Ni9Fe2Mn (Cmmm, No. 65) | vdW-DF-cx | density of states within about 0.4 eV of the Fermi level: 0.841 states/eV per atom | spin polarisation near the Fermi level: -36.99 % | largest spin moment on one atom: 3.329 μB
Al3GaSc2N6 (Cm, No. 8), -2% biaxial strain parallel to (100) | DFT-PBE | electron effective mass: 0.34 electron masses
ordered CdS0.5Se0.5 (R3m, No. 160) | DFT-PBEsol | computed smallest direct gap: 0.593 eV
Ag2FCl (P4/mmm, No. 123) | PET-MAD-S 1.6 (machine-learned potential) | volume: 18.2 Å³ per atom
Zr2N2O (I4/mmm) | HSE06@PBE | computed band gap: 2.93 eV
SiCO4 (C222_1, No. 20), -3.6% [001] uniaxial strain, lateral dimensions fixed | PBE+D3 | hole mass (harmonic mean over directions): 1.880 m_e
InB3N2P2 (P21/m) | PBE+D3 (remark: doubtful: it includes the strain energy of another functional's geometry) | formation energy: 0.02 eV per atom
Ag2Ca3 (P4/mbm, No. 127) | DFT-PBE | formation energy: -0.30 eV per atom
KNi2PBr (I4mm), at 1 GPa | DFT-PBE | volume: 20.0 Å³ per atom
Cd5PbTe6 (C2/m) | DFT-PBE | volume: 29.9 Å³ per atom
Bi2O3 (R-3c) | SevenNet-0 (machine-learned potential) | lowest optical phonon at the zone centre (negative if imaginary): 68.80 cm⁻¹
PbTiBa2O6 (P4/mmm, No. 123) | DFT-PBEsol | bulk modulus: 143 GPa
In6PAs4Sb (P3m1, No. 156), +2.4% uniaxial deformation along [0001] | DFT-PBE | energy relative to the unstrained cell: 4.142 meV/atom | uniaxial stress, positive in tension: 1.918 GPa
Ru2PtNi (P4/mmm), +2.4% uniaxial strain along [100] | DFT-PBE | density of states within about 0.2 eV of the Fermi level: 1.625 states/eV per atom | mean Fermi velocity: 3.121 10⁵ m/s | energy relative to the unstrained cell: 6.508 meV/atom | uniaxial stress, positive in tension: 6.580 GPa
t-ZrO2 | DFT-PBE | computed band gap: 4.02 eV; vs measured: band gap 5.8 eV (tetragonal)
Ir2RuSc3P3 (Amm2, No. 38) | DFT-PBEsol | longest distance from P to its first shell of neighbours: 2.709 Å